First-principles data

Within r²SCAN on HSE06 geometries, the Hf-vacancy pair (Hf_Al–Vac_N) in aluminum nitride (charge -1, spin 1/2, about C1 symmetry) is found to have a net spin on all the Al atoms of 0.43 electrons, a net spin on all the Hf atoms of 0.33 electrons and a net spin on all the N atoms of 0.24 electrons.
Within r²SCAN, an O atom (bonded to 2 In and 1 Ga; 3.83 Å from the defect) at interstitial H (charge +1; as a hydroxyl; nearest metals Ga at 2.4 Å, Zn at 2.4 Å, Ga at 2.9 Å, Zn at 3.0 Å and In at 3.3 Å) in amorphous indium gallium zinc oxide with an atomic ratio of In:Ga:Zn = 2:1:2 (remark: such values missed their lab check; a learned potential made the glass) is found to have a quadrupole coupling C_Q of ¹⁷O of 5.83 MHz and a field-gradient asymmetry η of 0.53.
a shorted capacitor of tetragonal (P42/nmc) HfO2 (100) between RuAl(110) electrodes (8 cation planes thick, clamped to the polar phase's lattice, pseudocubic indices, fourfold axis in the plane along the polar phase's long axis, CsCl-type RuAl strained to fit the film, abrupt single-domain model) was studied in PBEsol with a finer k-mesh on r²SCAN+rVV10 geometries (remark: the same calculation in HSE06 missed its lab check; the film's middle turned polar), where its electron barrier (mean of both interfaces) equals 1.26 eV and its hole barrier (mean of both interfaces) equals 3.09 eV.
Within PBEsol on r²SCAN geometries, Pd interstitial migration in orthorhombic titanium monosilicide [Pnma, #62] (axes b < c < a) (remark: not checked against measurements) is found to have a migration barrier (along [010]) of 1.58 eV, a migration barrier (in all three dimensions) of 1.82 eV and a solution energy at the highest saddle (against bulk Pd) of 4.62 eV.
Within r²SCAN+rVV10, a short-circuited Al(001)/BaTiO3(001)/Al(001) capacitor with a tetragonal P4mm film (16 cation planes thick, ending in TiO2 below and BaO above, fcc Al strained to fit the film, started as one domain, polarized away from the top interface, at the interface that the polarization points toward) (remark: not checked against measurements; an electrode reconstructed) is found to have an areal density of contacts from the film's O to the electrode's Al of 12.7 per nm², a shortest length of contacts from the film's O to the electrode's Al of 1.89 Å, a mean length of contacts from the film's O to the electrode's Al of 1.89 Å, an areal density of contacts from the film's Ti to the electrode's Al of 25.4 per nm², a shortest length of contacts from the film's Ti to the electrode's Al of 2.83 Å and a mean length of contacts from the film's Ti to the electrode's Al of 2.84 Å.
The Sn-Zr pair (Sn_Si–Zr_Si) in quartz (silica) [P3221, #154] (charge +1, spin 1/2, about C1 symmetry, nucleus: Si with 4 O at 1.61 to 1.62 Å, 4.73 Å from the atom with the most spin) was studied in DD-PBE0 on HSE06 geometries, where its net spin on the atom (in its Voronoi cell) equals 0.000 electrons.
the reaction Mo((CH3)3CN)2(N(CH3)2)2* → Mo((CH3)3CN)2(CH3NCH2)(N(CH3)2)* + H* on Si-terminated tetragonal MoSi2(112) precovered with 4.8 Cl per nm² (1.65 nm² cell) was studied in harmonic transition-state theory on r²SCAN+rVV10//rev-vdW-DF2 (remark: the same calculation in rev-vdW-DF2 missed its lab check on clean surfaces' barriers; the surface itself rearranges; the layer rearranges into a higher form than its reference, and a lower one may exist; may be too fast, as any rise to the separated fragments isn't counted), where its log10 of the forward rate constant in s⁻¹ (200 °C) equals -6.5, its log10 of the forward rate constant in s⁻¹ (300 °C) equals -3.5 and its log10 of the forward rate constant in s⁻¹ (400 °C) equals -1.4.
The removal of one surface atom as HfF4(g) on rearranged form of fluorinated monoclinic HfO2(-111), with F, after adsorbing 3.1 HF per nm² (1.31 nm² cell) was studied in RPBE//r²SCAN+rVV10 (remark: not checked against measurements; a rebuilt layer, which a real surface needn't reach; an upper bound), where its removal energy (at the easiest site found, with any ligands taken from the surface) equals 0.78 eV.
Within HSE, Y on the Ge site (Y_Ge) in tetragonal germanium dioxide (charge 0, spin 1/2, about Cs symmetry, nucleus: Ge with 6 O at 1.87 to 1.92 Å, 3.22 Å from the atom with the most spin) (remark: the isotropic part lacks core polarization) is found to have an isotropic ⁷³Ge hyperfine coupling a of 1.28 MHz and an axial ⁷³Ge hyperfine coupling b (A∥ = a + 2b) of -0.06 MHz.
One Ar atom in non-crystalline Na2Si2O5 (at one cell's bottleneck, in a ring of 2 Na, 4 Si and 6 O atoms, centred 2.14 Å from the nearest atom of the undisturbed glass, closest contact Ar to O 2.58 Å) was studied in r²SCAN+rVV10 (remark: a learned potential made the glass), where its length of the hop over the barrier equals 4.6 Å, its largest net move of an atom of the glass in the hop over the barrier equals 1.3 Å, its barrier of that single hop from its shallower side (at coarser settings) equals 0.78 eV and its barrier of that single hop from its deeper side (at coarser settings) equals 0.99 eV.
Within ωB97M-V//r²SCAN+rVV10, the ligand transfer F* + SiCl3(CH3) → Cl* + SiFCl2(CH3), which hands Cl to a top Zr atom (originally bonded to 6 F) on β-ZrF4 (100) surface (1.54 nm² cell) (remark: r2SCAN+rVV10 missed its lab check on barriers) is found to have an activation barrier (from the adsorbed state) of 0.90 eV, a transition-state energy (relative to the separated reactants) of 0.17 eV, a reverse barrier (from the adsorbed products) of 0.97 eV and an overall barrier (largest rise from any state to a later one, desorption included) of 0.90 eV.
The S-vacancy pair (S_P–Vac_In) in indium phosphide (charge 0, spin 1, about Cs symmetry, nucleus: In with 4 P at 2.55 to 2.57 Å, 2.55 Å from the atom with the most spin, mean of 2 alike) was studied in r²SCAN on HSE06 geometries (remark: the ground state is unsure), where its net spin on the atom (in its Voronoi cell) equals 0.004 electrons.
Within HSE06 at r²SCAN's lattice, the N-W pair (N_O–W_Hf) in ordered Hf0.5Zr0.5O2 [Pc, #7] (polar orthorhombic phase, Hf and Zr in alternate (001) planes, charge 0, at a 3-fold site of O, C1 symmetry) is found to have a bond length N-W (at the defect) of 1.768 Å.
The Be-Be pair (Be_B–Be_B) in cubic boron nitride (in its lowest form at each charge) was studied in DD-r²SCAN (remark: not checked against measurements), where its relaxation volume (charge -1, Fermi level at the valence band top) equals 5.5 Å³, its relaxation volume (charge -1, Fermi level at the conduction band bottom) equals 4.9 Å³, its slope of the formation energy with tensile biaxial strain in the (001) plane (charge -1, Fermi level at the valence band top, minimum over orientations) equals -259 meV/%, its slope of the formation energy with tensile biaxial strain in the (001) plane (charge -1, Fermi level at the valence band top, maximum over orientations) equals -150 meV/%, its slope of the formation energy with tensile strain under uniaxial stress along [110] (charge -1, Fermi level at the valence band top, minimum over orientations) equals -131 meV/% and its slope of the formation energy with tensile strain under uniaxial stress along [110] (charge -1, Fermi level at the valence band top, maximum over orientations) equals -19 meV/%.
Within GGA-PBEsol, the 8-formula-unit BaTiO3 perovskite supercell with 6 La substituted for Ba and 6 Al for Ti (one quasi-random cell, stress-free, space group Ama2, pseudocubic axes a ≤ b ≤ c, single domain at 0 K and fixed strain) (remark: the same calculation in r2SCAN+rVV10 missed its lab check) is found to have a mean static permittivity of 36.6, a static permittivity along a of 42.9, a static permittivity along b of 33.4 and a static permittivity along c of 33.4.
The C-Ga pair (C_O–Ga_Zr) in monoclinic zirconia [P21/c, #14] (charge 0, spin 1/2, on the O site with 3 Zr at a mean 2.09 Å, about C1 symmetry, nucleus: O with 4 Zr at 2.13 to 2.36 Å, 2.81 Å from the atom with the most spin) was studied in HSE (remark: this charge is never the stable one), where its net p spin on the atom (in its PAW sphere) equals 0.011 electrons.